Computed values

Compound; Symmetry; Functional; Result
Pd₆Au₅Ga; Immm; r²SCAN; "nearest-neighbour Pd–Ga distance 2.57 Å; nearest-neighbour Pd–Au distance 2.71 Å"
imiterite (Ag2HgS2); P21/c; r²SCAN; "Bader partial charge averaged over Ag sites 0.41 e; Bader partial charge averaged over Hg sites 0.50 e; Bader partial charge averaged over S sites -0.66 e"
Bi₆Ti₃RuO₁₈; P1; r²SCAN; formation energy from the elements -1.92 eV/atom
ordered SrHf₀.₇₅Zr₀.₂₅O₃; P1̄; r²SCAN; "bulk modulus divided by modulus of rigidity 1.74; longitudinal acoustic velocity 6.42 km/s; transverse elastic wave velocity vt 3.66 km/s; Debye sound velocity vD 4.07 km/s; Debye temperature (ΘD) 506 K; lower limit of lattice thermal conductivity 1.3 W/mK"
SrZn₃Al₂; P6/mmm; r²SCAN; "nearest-neighbour Zn–Al distance 2.63 Å; nearest-neighbour Sr–Al distance 3.26 Å"
AgGa₅Se₈; P4̄2m; r2SCAN+rVV10; "dE_g/dP 40.9 meV/GPa; theoretical hydrostatic deformation potential of the gap (dE_g/dlnV) -1.70 eV; theoretical dE_g^dir/d ln V -1.50 eV; incompressibility K 41.6 GPa"
Fr₂NpCl₆; P3̄m1; HSE06; theoretical direct gap Eg^dir 3.70 eV
LiAg₂LaCl₆; R3; r2SCAN+rVV10; energy offset between the first and second valence bands 0.00 eV
ZrTi₂NiPd₃As₄; Pm; r²SCAN; formation energy from the elements -0.80 eV/atom
KCuTiSeS₂; P2₁/m; r²SCAN; "volume-normalized absorption cross section of a small nanosphere in water (400–700 nm) 13 μm²/μm³; volume-normalized absorption cross section of a small nanosphere in water (700–1350 nm) 2.5 μm²/μm³"
La2NiPd3Al4; P-4m2; r²SCAN; "Bader partial charge averaged over La sites 1.54 e; Bader partial charge averaged over Ni sites -1.38 e; Bader partial charge averaged over Pd sites -2.37 e; Bader partial charge averaged over Al sites 1.35 e"
Sr₂InRhO₅; Cmc2₁; r²SCAN; energy offset between the first and second valence bands 0.00 eV
Pu2Os3Si; R-3m; r²SCAN; "electric field gradient (EFG) Vzz at silicon nuclei -1.56 ×10²¹ V/m²; Si quadrupolar asymmetry parameter ηQ 0.00"
La8AgZn2; C2/m; r²SCAN; "partial DOS of La 5d states at EF per eV and La atom 0.92; partial DOS of La 4f states at EF per eV and La atom 0.098; partial DOS of Ag 4d states at EF per eV and Ag atom 0.057; partial DOS of Zn 3d states at EF per eV and Zn atom 0.017"
Mg₃Ag₆Ga₂; C2/m; r²SCAN; "hyperbolic spectral bandwidth Δ(ħω) 0.00 eV; average interband ε₂ between 800 and 2500 nm 51"
BaLa₂Mn₂O₇; I4/mmm; r2SCAN+U; "nearest-neighbour Mn–O distance 1.98 Å; nearest-neighbour La–O distance 2.35 Å; nearest-neighbour Ba–O distance 2.79 Å"